r2SCAN-D4/SMD//B3LYP-D4 with 12 explicit outer waters gives the reaction [Zn(H₂O)₆]²⁺ + C₄H₄O₄²⁻ ⇌ [Zn(C₄H₄O₄)(H₂O)₅] + H₂O in aqueous solution (ligand, in any protonation state: succinate) (remark: the same calculation in ωB97M-V/SMD missed its lab check; the method's mean absolute error on like measurements is 1.9 log units) a log10 of the binding constant at 25 °C of 6.2.

HSE gives a Mg_Zn-Fᵢ pair in indium gallium zinc oxide (InGaZnO₄) (space group P2/m) (S = 1/2 center in charge state 0, symmetry close to C1, host with ordered rows of Ga and Zn) (remark: a lower, rearranged state exists) a net spin on all the F atoms of 0.03 electrons, a net spin on all the Ga atoms of -0.01 electrons, a net spin on all the In atoms of 0.00 electrons, a net spin on all the Mg atoms of 0.00 electrons, a net spin on all the O atoms of 0.98 electrons and a net spin on all the Zn atoms of 0.00 electrons.

rev-vdW-DF2 gives the reaction cyclo[CH(O)CH2CH2CHCHCH2CH2CH]* → cyclo[CCH2CH2CH(O)CHCH2CH2CH]* + H* on Rh(211) a C-H distance in the transition state (breaking bond) of 1.57 Å, a magnitude of the transition state's imaginary frequency (rigid slab) of 740 cm-1, a net Bader charge on the adsorbate in the transition state of -0.57 e and a zero-point correction to the forward barrier of -0.11 eV.

r2SCAN + Boltzmann transport predicts that single N adsorbate per surface cell on the (110) surface of CsCl-type RuSi (surface cell area 96 Å²) (remark: this method missed its lab check on pure metals; a wider cell would probably scatter more) has a diffuseness 1 - p of electron scattering (share of drift momentum lost, 0 if specular) of 0.449, an added resistivity times thickness per surface of a thick film (averaged over current directions) of 14.73 μΩ cm nm, an added resistivity times thickness per surface of a thick film (current along [001]) of 10.00 μΩ cm nm, an added resistivity times thickness per surface of a thick film (current along [1-10]) of 19.64 μΩ cm nm, a diffuse-scattering cross-section per defect of 16.8 Å² and a rise in resistivity times thickness over the clean surface's, scaled to one defect per nm² of 5.50 μΩ cm nm.

r2SCAN+rVV10//rev-vdW-DF2 predicts that the hydrogen-transfer step N₂H₄* + Me-amd* → NH₂NH* + HMe-amd* over Ru(101̄1) (HMe-amd: N,N'-dimethylacetamidine, Me-amd: N,N'-dimethylacetamidinate) (remark: not checked against measurements) has a reaction energy (each species adsorbed separately) of -0.44 eV.

HSE06 (partly with r2SCAN force constants) + T-matrix and Boltzmann transport gives the C_O defect in B1 magnesia (1×10^20 uncharged defects per cm³, each with 2 unpaired electrons) (remark: the same calculation in r2SCAN missed its lab check; leaves out scattering by the defect's spin or reorientation; the change in the bonds probably reaches beyond the atoms calculated) a mean phonon-defect scattering rate (2 THz) of 0.40 ns⁻¹, a mean phonon-defect scattering rate (3 THz) of 2.2 ns⁻¹, a mean phonon-defect scattering rate (4 THz) of 7.7 ns⁻¹, a mean phonon-defect scattering rate (6 THz) of 43 ns⁻¹, a mean phonon-defect scattering rate (8 THz) of 89 ns⁻¹ and a mean phonon-defect scattering rate (12 THz) of 120 ns⁻¹.

r2SCAN with HSE06 band edges predicts that the Ti_Ge defect in ordered Ge₀.₂₅Si₀.₇₅ (space group P4̄m2) (chemically ordered alloy, elemental reservoirs (Δμi = 0 for all species)) (remark: not checked against measurements) has a formation energy with Fermi level in mid gap of 2.24 eV and a most stable charge with Fermi level in mid gap of 0.00 e.

rev-vdW-DF2 on r2SCAN+rVV10 geometries gives one Na atom on substrate-free monolayer 1H-MoS₂ with a Mo-centred vacancy including three of its first-shell S atoms (cut from the top face) (remark: not checked against measurements) a barrier to pass through the sheet from where it lands (from above) of 1.68 eV and a barrier to pass through the sheet from where it lands (from below) of 1.69 eV.

LC-ωPBE-D3(BJ)/SMD//B3LYP-D4 with no outer waters predicts that the aqueous conversion of [Ta(C3H7NO2)(OH)5] (octahedral, singlet, ligand bound by 1 carboxyl O, protonated at amine N) to [TaO(C3H7NO2)(OH)3(H2O)] (octahedral, singlet, ligand bound by 1 carboxyl O, protonated at amine N) (balanced by liquid water; ligand, in any protonation state: β-alaninate) (remark: not checked against measurements) has a standard Gibbs energy change at 25 °C of 6.6 kJ/mol.

HSE06-D3(BJ)//r2SCAN+rVV10 gives the etch step F2(g) → F (on a further Si) + F (on its neighbour Ge and a further Si), with the surface's Ge-Si parted (the first reaction of F2 near the Ge-Ge back bond of (*Ge)GeF3; once the site has reacted with 2 F2) on Si₀.₅Ge₀.₅(100)-(2×1), with one F on each dimer atom (surface area of 1.22 nm² per cell) (remark: r2SCAN+rVV10 missed its lab check on barriers; another bond may react more easily; one random arrangement of the alloy; the saddle may be that of another motion) an activation barrier (from the adsorbed state) of -0.01 eV, a transition-state energy (relative to the separated reactants) of 0.01 eV, a reverse barrier of 5.51 eV and an overall barrier (largest rise from any state to a later one) of 0.02 eV.

one-shot HSE06 on r2SCAN+rVV10 orbitals and geometries gives a free-standing (010) slab of polar orthorhombic (Pca21) ZrO₂ with 6 cation layers (polar axis along c, 1 NH₃ adsorbed on each surface per 27 Å² cell) (remark: not checked against measurements; sensitive to the arrangement of H) a change in ionisation energy from the bare film (from the bulk band edge, mean of both faces) of -1.99 eV.

HSE gives the Feᵢ defect in 4H-carborundum (4H polytype, charge 0, spin 1, about C3v symmetry, nucleus: Fe with 4 C at 1.83 to 2.05 Å and 6 Si at 2.21 to 2.33 Å, part of the defect and with the most spin) (remark: transition-metal guests' couplings missed their lab check; the orbital term is left out, and may be large) an isotropic ⁵⁷Fe hyperfine coupling a of -13.1 MHz and an axial ⁵⁷Fe hyperfine coupling b (A∥ = a + 2b) of 3.69 MHz.

a mean-field microkinetic model on r2SCAN+rVV10//rev-vdW-DF2 (worse than guessing on published processes) predicts that ABC-type thermal ALD of Ir on Ir(111) (A = IrCl(CO)₃, B = O₂, C = NH₃) (doses: 10 Pa for 2 s then 100 Pa for 10 s then 100 Pa for 10 s, with 5 s purges) (remark: this model missed its lab check; the model has no sink for the precursor's carbon, so any that stays limits growth; no growth of Ir; that may be false, as this functional puts deposition too far uphill; not yet steady) has a net Ir growth per cycle (100 °C) of 0.0075 atoms/nm².

r2SCAN+rVV10//rev-vdW-DF2 gives zincite (zinc(II) oxide) (remark: not checked against measurements; has imaginary modes) a harmonic free energy of formation at 200 °C (from solid Zn and O2 gas at 1 bar) of -1.420 eV/atom, a harmonic free energy of formation at 300 °C (from solid Zn and O2 gas at 1 bar) of -1.370 eV/atom and a harmonic free energy of formation at 400 °C (from solid Zn and O2 gas at 1 bar) of -1.321 eV/atom.

transition-state theory on r2SCAN+rVV10 predicts that the reaction Ta-O + H2 → Ta-H + H-O of one molecule with one Ta-O bond in amorphous Ta2O5 (at one 2.02 Å bond picked as typical, with the attacked Ta bonded to 6 O, and the leaving O to 2 Ta at an angle of 167° to the bond) (remark: not checked against measurements; a learned potential made the glass; the search is unsure in glasses with a metal; reducing the cations instead may be far more favourable; the attacked bond doesn't fully break; a higher saddle may lie on the way; no tunnelling or back reaction) has a log10 of the rate constant in s⁻¹ (once the molecule is beside the bond, 400 °C) of -7.6, a log10 of the rate per bond in s⁻¹ (in equilibrium with the gas at 1 bar, 400 °C) of -12.0, a log10 of the rate constant in s⁻¹ (once the molecule is beside the bond, 900 °C) of 0.1 and a log10 of the rate per bond in s⁻¹ (in equilibrium with the gas at 1 bar, 900 °C) of -4.1.

optB88-vdW//rev-vdW-DF2 predicts that MoOBr* on Mo(111) (remark: the same calculation in rev-vdW-DF2 missed its lab check) has an adsorption energy (negative if bound) of -6.88 eV and a formation energy (against Mo(s), HBr(g), H2O(g) and H2(g)) of -3.78 eV.

transition-state theory on HSE06-D3(BJ)//r2SCAN+rVV10 predicts that the reaction Al(CH3)3(g) → Al(CH3)2* + CH3* (dissociative adsorption) at the two atoms of one dimer (bare As and bare As) on clean β2(2×4) reconstruction of GaAs(001) (outermost-layer dimer, 2.55 nm² slab cell) (remark: r2SCAN+rVV10 missed its lab check on barriers; a higher saddle may lie on the way) has a log10 of the rate of crossing the barrier in s⁻¹ (from the gas at 1 Torr, per free site, 400 °C) of -4.2, a log10 of the rate of crossing the barrier in s⁻¹ (from the gas at 1 Torr, per free site, 550 °C) of -3.3, a log10 of the rate of crossing the barrier in s⁻¹ (from the gas at 1 Torr, per free site, 700 °C) of -2.6, a log10 of the rate constant of crossing the barrier in s⁻¹ (from the adsorbed state, 400 °C) of -0.8, a log10 of the rate constant of crossing the barrier in s⁻¹ (from the adsorbed state, 550 °C) of 1.8 and a log10 of the rate constant of crossing the barrier in s⁻¹ (from the adsorbed state, 700 °C) of 3.6.

LDA predicts that t-ZrO₂ (space group P42/nmc) with uncompensated vacancies on 1.56% of the O sublattice (in its most stable orientation for a coherent match to the (001) plane of the polar polymorph under 0% biaxial strain, Zr₃₂O₆₃ supercell) (remark: the same calculation in r2SCAN+rVV10 missed its lab check) has a mean static permittivity (at fixed strain) of 46.1, a static permittivity normal to the film (at fixed strain, with its fourfold axis in the film's plane) of 59.4, a lowest principal static permittivity (at fixed strain) of 19.6, a middle principal static permittivity (at fixed strain) of 59.0 and a highest principal static permittivity (at fixed strain) of 59.8.

r2SCAN+rVV10 predicts that a 2-atom Co cluster on TiN(111), with a full layer of NH in the places of the next N (remark: an idealized termination; this method missed its lab check; reactions weren't searched for, so a lower one may exist) has an energy of a form that breaks surface bonds, relative to the lowest intact form of -0.95 eV.

HSE gives Li₂PdGa (space group F4̄3m) (crystal structure from r2SCAN) a product ρλ of resistivity and mean free path (constant mean free path) of 8.19 ×10⁻¹⁶ Ω m².

r2SCAN with semicore states predicts that a Zn atom (bonded to 4 O at 1.90 to 2.08 Å) in amorphous In-Zn-O with In:Zn = 2:1 (quenched structure 2, no defects) (remark: such values missed their lab check; a learned potential made the glass; the sign means little, as η is near 1) has a quadrupole coupling C_Q of ⁶⁷Zn of 25.3 MHz.

RPBE-D3//r2SCAN+rVV10 gives AlMe3 adsorbed on fluorinated rutile GeO2(110), with 5.6 terminal F and 5.6 bridging F per nm² (coverage 0.93 per nm², reacted: split into AlCH3 (on F and O) and C2H6 (unbound), 2 Al-C bonds opened and 1 C-C bond formed) (remark: not checked against measurements; electrons probably enter the slab's conduction band, so it's sensitive to the cell and method; depends on the slab's thickness) a reactive adsorption energy (against half a free Al2Me6 molecule) of -2.31 eV.

optB88-vdW//rev-vdW-DF2 predicts that SiCl₂SiCl₃* → SiCl₃* + SiCl₂* on Si-terminated IrSi(011) (b < a < c) (remark: the same calculation in rev-vdW-DF2 missed its lab check; the barrier may be too low, as DFT didn't follow the whole path) has an activation barrier from the adsorbed reactant of 0.32 eV.

r²SCAN predicts that an extra Rh atom in hydrogenated amorphous silicon carbonitride (SiCN:H) with 39% H (charge +1, mean over cells) (remark: the glass is a bond-switching model) has a Bader charge of Rh (at the transition state of migration) of 0.04 e, a net spin moment (at the transition state of migration) of 0 μB, a distance from Rh to its nearest atom (at the transition state of migration) of 1.62 Å and a strain energy of the glass (at the transition state of migration) of 4.29 eV.